{"compound": "Ag2CdSiO4", "space_group": "I-42m", "method": "DD-r2SCANH", "theoretical minimum direct band gap [eV]": 2.695}